First-principles data

Q: What does r²SCAN give for cobalt impurity at the (112̄1)[11̄00] symmetric tilt boundary in hexagonal close-packed ruthenium (substituting for Ru on the boundary plane, one solute atom per 0.84 nm²) (remark: this method missed its lab check)?
A: The E_seg relative to a substitutional site in bulk Ru (negative if bound) is -0.32 eV.